Simulation summary

[PBEsol+SOC] FePd2Ni5 [I4/mmm]: electronic density of states near the Fermi level (within about 0.2 eV) = 0.935 states/eV per atom, maximum atom-resolved spin moment = 2.820 μ_B, largest single-atom μ_orb (magnitude) = 0.050 μ_B
[rev-vdW-DF2] Zr3S3Se2Te [Cm], atomically thin sheet, 1L: electronic density of states near the Fermi level (within about 0.2 eV) = 0.205 states/eV per atom
[rev-vdW-DF2] La4AsTe3 [R-3m]: electronic density of states near the Fermi level (within about 0.2 eV) = 0.468 states/eV per atom
[WC] Pd2Au3Sn2 [C2/m], (010) surface, 8.7 Å film (remark: doubtful): electronic density of states near the Fermi level (within about 0.2 eV) = 0.361 states/eV per atom
[r2SCAN] (101)-oriented Ni5Cu surface [P4/mmm], film thickness 7.2 Å: electronic density of states near the Fermi level (within about 0.2 eV) = 0.968 states/eV per atom, spin polarisation in the vicinity of the Fermi level = -66.94 %, maximum atom-resolved spin moment = 0.882 μ_B
[r2SCAN] (100)-oriented VMoN surface [P4/nmm], film thickness 4.3 Å: electronic density of states near the Fermi level (within about 0.2 eV) = 0.852 states/eV per atom
[r2SCAN] (100)-oriented Mg8Bi surface [I4/mmm], film thickness 9.7 Å: electronic density of states near the Fermi level (within about 0.2 eV) = 0.418 states/eV per atom
[r2SCAN+SOC] (110)-oriented CaY2Au2CuIn3 surface [Amm2], film thickness 7.1 Å (remark: doubtful): electronic density of states near the Fermi level (within about 0.2 eV) = 0.489 states/eV per atom
[PBEsol] (110)-oriented ordered Ga0.7Al0.3 surface [C2/m], film thickness 15.3 Å: electronic density of states near the Fermi level (within about 0.2 eV) = 0.398 states/eV per atom
[vdW-DF-cx] (100)-oriented Ti2Pt surface [I4/mmm], film thickness 11.0 Å: electronic density of states near the Fermi level (within about 0.2 eV) = 0.950 states/eV per atom
[HSE12s] (10-10)-oriented Hf2Zr7 surface [P-62m], film thickness 14.9 Å: electronic density of states near the Fermi level (within about 0.2 eV) = 1.104 states/eV per atom
[PBEsol] YPd2Si2 [I4/mmm]: electronic density of states near the Fermi level (within about 0.2 eV) = 0.509 states/eV per atom
[r2SCAN+SOC] (110)-oriented YAlSi surface [I4_1md], film thickness 4.3 Å: electronic density of states near the Fermi level (within about 0.2 eV) = 0.338 states/eV per atom
[r2SCAN+SOC] (110)-oriented TaNbSn surface [I4mm], film thickness 12.4 Å: electronic density of states near the Fermi level (within about 0.2 eV) = 0.940 states/eV per atom
[r2SCAN] La2AgGa2 [P4/mbm], (100) surface, 7.1 Å film: electronic density of states near the Fermi level (within about 0.2 eV) = 1.065 states/eV per atom
[r2SCAN+rVV10] SrNiSi2 [R-3m], (10-10) surface, 5.6 Å film (remark: doubtful): electronic density of states near the Fermi level (within about 0.2 eV) = 0.388 states/eV per atom
[LDA] NbAu2 [Cmcm]: electronic density of states near the Fermi level (within about 0.2 eV) = 0.588 states/eV per atom
[r2SCAN] (110)-oriented CrB-type HfAl surface, film thickness 9.3 Å: electronic density of states near the Fermi level (within about 0.2 eV) = 0.829 states/eV per atom
[optB88-vdW] LaPdGa2Si [Imm2]: electronic density of states near the Fermi level (within about 0.2 eV) = 0.253 states/eV per atom
[mTASK] NiAl6 [R-3], (10-11) surface, 13.8 Å film: electronic density of states near the Fermi level (within about 0.2 eV) = 0.323 states/eV per atom
[r2SCAN] (001)-oriented delta-Cr surface, film thickness 10.7 Å: electronic density of states near the Fermi level (within about 0.2 eV) = 1.046 states/eV per atom
[r2SCAN+rVV10] (100)-oriented LaCoIrGe2 surface [I-4m2], film thickness 6.1 Å: electronic density of states near the Fermi level (within about 0.2 eV) = 0.568 states/eV per atom
[r2SCAN+SOC] MgSc2Hf [P4/mmm]: electronic density of states near the Fermi level (within about 0.2 eV) = 0.905 states/eV per atom, avg. Fermi velocity v_F = 2.422 10⁵ m/s
[PBEsol] Sr3Au4Al2 [C2/m], (010) surface, 6.9 Å film: electronic density of states near the Fermi level (within about 0.2 eV) = 0.640 states/eV per atom
[SCAN+rVV10] (10-10)-oriented Sc3Pt2 surface [P-3m1], film thickness 11.8 Å: electronic density of states near the Fermi level (within about 0.2 eV) = 0.756 states/eV per atom
[PBEsol] Hf2Sn [I4/mcm] (remark: doubtful): electronic density of states near the Fermi level (within about 0.2 eV) = 0.343 states/eV per atom
[r2SCAN] Ba2CaTaO6 [C2/m]: electronic density of states near the Fermi level (within about 0.2 eV) = 0.941 states/eV per atom
[LDA] LaBi2Sb2 [Cmcm]: electronic density of states near the Fermi level (within about 0.2 eV) = 0.493 states/eV per atom
[r2SCAN] (110)-oriented Ti2RuAu surface [P4/mmm], film thickness 6.4 Å: electronic density of states near the Fermi level (within about 0.2 eV) = 0.848 states/eV per atom
[HSE03] ScCoTiSi2 [C2/m]: electronic density of states near the Fermi level (within about 0.2 eV) = 0.347 states/eV per atom
[r2SCAN] Nb2Co3Sn, (10-10) thin film, thickness: approx. 9 Å, indexing: ordered cell: electronic density of states near the Fermi level (within about 0.2 eV) = 1.141 states/eV per atom
[PBEsol] (110)-oriented PtNiAl2 surface [Fm-3m], film thickness 10.5 Å: electronic density of states near the Fermi level (within about 0.2 eV) = 0.462 states/eV per atom